[PBE+D3(BJ)] HfS3SeW in P3m1: D_calc = 7.497 g cm⁻³, average nearest-neighbor distance = 2.496 Å, length of lattice vector a = 3.347 Å, unit-cell parameter c = 12.27 Å, mean distance between the hafnium site and the 6 closest atoms = 2.564 Å
[PBEsol+U] NaCrS2 (sodium chromium disulfide) in P-3m1: net magnetization = 0.75 μ_B/atom